Simulation summary

Li4RaSb2 in R-3m, -0.5% biaxial strain in the (0001) plane | HSEsol | lowest zone-center optical phonon frequency (negative if imaginary): 61.62 1/cm
rhombohedral VRuCoSi3 in R3m, #160, -1% equibiaxial strain in (0001) | WC | computed bandgap: 0.00 eV
cubic Co3Ni in Pm-3m, #221, under 1.5 GPa pressure | DFT (LDA) | net magnetic moment μ: 1.33 μ_B/atom
TiAl in Pnma | DFT-HSE06 | density of states within about 0.2 eV of the Fermi energy: 0.340 states/eV per atom
rhombohedral Y2TeH4 in R-3m, #166 | DFT-PBEsol | orientationally averaged effective hole mass (harmonic average): 0.106 mₑ | Hill shear modulus: 58.50 GPa | VRH-averaged elastic modulus E: 141.4 GPa | c11: 174.4 GPa | c12: 41.64 GPa
cubic MgHfCuZn in F-43m, #216 | optPBE-vdW (remark: without LO-TO splitting) | maximum zone-center phonon frequency (no LO-TO splitting): 255 1/cm
orthorhombic TiMo2 in Cmmm, #65, using the TiNb2 cell parameters | PET-OMat-S (machine-learned potential) (remark: without LO-TO splitting) | maximum zone-center phonon frequency (no LO-TO splitting): 209 1/cm
orthorhombic ordered SrScIn0.5Ga0.5 in Imma, #74 | DFT-r2SCAN | volume per atom: 30.6 Å³ per atom
SrCa3Te3S in Amm2 | DFT-HSE06 (remark: doubtful: it includes the strain energy of another functional's geometry) | excess enthalpy over a mechanical mixture of Cmmm SrCa3S4 and Cmmm SrCa3Te4: 43.70 meV per atom
Li2YGaTe4 in I-4 | DFT-PBEsol | bulk elastic modulus: 26 GPa
orthorhombic MgCaZn3Te5 in Imm2, #44 | DFT-r2SCAN | lowest zone-center optical phonon frequency (negative if imaginary): 20.36 1/cm | mean electronic dielectric constant ε_∞: 6.316 | polarization-averaged long-wavelength refractive index: 2.513
tetragonal In3Ga2AlSb6 in P-4m2, #115 | DFT-HSE06 | computed bandgap: 0.63 eV
orthorhombic Mg4SO3 in Amm2, #38 | r²SCAN+D3(BJ) | electron effective mass m*: 0.34 mₑ
rhombohedral CrMoSi3C5 in R3m, #160 | DFT-r2SCAN | crystal density: 4.380 g cm⁻³ | mean distance to the closest neighbouring atom: 1.908 Å | unit-cell parameter a: 3.109 Å | cell length c: 39.72 Å | average of the 4 shortest interatomic distances from the Cr site: 1.949 Å
tetragonal LaYV2O8 in I-4m2, #119 | DFT-r2SCAN (remark: doubtful) | orientationally averaged effective hole mass (harmonic average): 4.237 mₑ
monoclinic ordered Sc0.5Al0.25Ga0.25N in C2/m, #12 | PET-OMat-S (machine-learned potential) (remark: without LO-TO splitting) | maximum zone-center phonon frequency (no LO-TO splitting): 642 1/cm